W (110), bare, reaction [C5H14NSi]* + AlMe3 → Me* + [C5H14NSi]AlMe2* (AlMe3 = trimethylaluminium) at a full inhibitor layer of (dimethylamino)trimethylsilane (bound by SiMe3(NMe2) → SiC5H14N* + ½ H2; 2.0 per nm²), lateral cell area: 1.48 nm² | rev-vdW-DF2//r2SCAN+rVV10 (remark: not checked against measurements; other bonds change too) | reaction energy (from the separated reactants to the adsorbed products): -1.27 eV
(0001) surface of GaN with hydrogen coverage outside the reaction site and a single silicon atom in the nearest like top-layer position not bonded to that site, reaction CH3* + H* → CH4(g) (recombinative desorption) at two neighbouring top atoms (Ga-CH3 and Ga-H), three-quarters of the surface atoms H-terminated, A = 1.05 nm² per cell | r2SCAN+rVV10 (remark: not checked against measurements) | reaction energy (to the adsorbed products, before desorption): 2.21 eV
Cu (111), bare, HfI4 adsorbed on a full inhibitor layer of pyridine (bound by pyridine → C5H4N* + ½ H2; 4.7 per nm²), less one molecule per cell,, lateral cell area: 1.48 nm² | optB88-vdW//r2SCAN+rVV10 (remark: not checked against measurements; the inhibitors move aside, over an unknown barrier) | molecular adsorption energy (negative if bound): -1.22 eV
a-InGaZnO (In:Ga:Zn = 1:1:4), O atom (bonded to 1 In and 2 Ga at 1.82 to 2.25 Å), defect-free, melt-quenched sample 2 | LAK on r2SCAN geometries (remark: such values missed their lab check; a learned potential made the glass) | quadrupole coupling C_Q of ¹⁷O: 5.11 MHz
tetragonal P42/nmc ZrO<sub>2</sub> co-doped with Nb on 3.12% of cation sites and N on 1.56% of anion sites, relaxed lattice parameters and positions (zero stress), one Zr<sub>31</sub>NbO<sub>63</sub>N SQS, no configurational averaging | DFT (r2SCAN) (remark: not checked against measurements) | calculated band gap (counting any defect levels): 3.9 eV
Mg-Ti co-doped wurtzite GaN with 8.33% Mg and 8.33% Ti on the cation sites, (0001) film, 0% biaxial strain, one Ga<sub>40</sub>Mg<sub>4</sub>Ti<sub>4</sub>N<sub>48</sub> SQS | r2SCAN+rVV10 | mean Born effective charge of N (perpendicular to c): -2.67 e | mean Born effective charge of N (along c): -2.84 e
thermally activated (plasma-free) ALD of MoSi<sub>2</sub> on tetragonal MoSi<sub>2</sub>(112) with Si termination, exposures in the order MoO<sub>2</sub>Br<sub>2</sub>, Si<sub>2</sub>Cl<sub>6</sub>, H<sub>2</sub>, doses: 10 Pa for 2 s then 100 Pa for 10 s then 100 Pa for 10 s, with 5 s purges | a mean-field microkinetic model on rev-vdW-DF2 (worse than guessing on published processes) (remark: this model missed its lab check; some by-products' volatility is assumed; saturation is unsure, as dense layers rebuild the surface; no growth of MoSi2, with solid SiO2 favoured; that may be false, as this functional puts deposition too far uphill; not yet steady) | net Mo growth per cycle (400 °C): 0.012 atoms/nm² | net Si growth per cycle (400 °C): 0.024 atoms/nm²
3C-SiC (F-43m) with Te on 0.926% of the Si sites (4.5×10²⁰ cm⁻³), periodic array of neutral dopants, at the undoped r2SCAN lattice, no spin-orbit coupling | TASK on r2SCAN geometries (remark: the same calculation in HSE06 missed its lab check) | calculated change in the band gap (undoped host with as many electrons in jellium): -0.027 eV | optical effective mass (undoped host with as many electrons in jellium): 0.326 m_e | unscreened plasma energy (undoped host with as many electrons in jellium): 1.95 eV
C adatom on Co/Si-terminated CoSi<sub>2</sub>(110) | optB88-vdW//rev-vdW-DF2 (remark: the same calculation in rev-vdW-DF2 missed its lab check) | formation energy (against CH4(g) and H2(g)): 2.21 eV
Si–O bond cleavage in the low-k organosilicate cluster model Si(OSiH<sub>3</sub>)<sub>2</sub>(CH<sub>3</sub>)–OSiH<sub>3</sub> by HF<sub>2</sub>⁻ with NH<sub>4</sub>⁺ in aqueous solution, 1 M pre-complexed etchant, +3 explicit H2O, associative route | PBE0-D3(BJ)/SMD//B3LYP-D4 (remark: this method missed its lab check) | Gibbs energy of the reactant complex relative to the separated reactants (25 °C): 31.3 kJ/mol | Gibbs energy of the intermediate relative to the separated reactants (adduct, 25 °C): 65.8 kJ/mol | Gibbs energy of the product complex relative to the separated reactants (25 °C): 36.0 kJ/mol
Si0.5Ge0.5(100)-(2×1), with one H on each dimer atom, N atom (in C6H18N3Sn; bonded to 2 C and Sn; one of 3 alike) of reacted Sn(NMe2)4 (split into C6H18N3Sn (on Ge) and C2H6N (on Si)), coverage 0.82 per nm² | HSE06 ΔSCF on r2SCAN+rVV10 geometries (remark: its lab check passed, but had no case like this; one random arrangement of the alloy; other products may be lower) | core-level N 1s binding energy (from the vacuum level of the adsorbate-free surface, calibrated to one measured line): 402.32 eV
gaseous CHFI, name: fluoroiodomethyl radical | ωB97X-D3(BJ) | Hirshfeld spin population on the F atom: 0.12 | Hirshfeld spin population on the I atom: 0.15